{"formula": "monoclinic potassium plutonium chloride (K2PuCl6)", "sg": "C2/m", "xc": "PET-OMat-S (machine-learned potential)", "E_f [eV per atom]": -2.1}
{"formula": "MgAgGaSe3", "sg": "Cm", "xc": "r²SCAN", "E_f [eV per atom]": -0.8}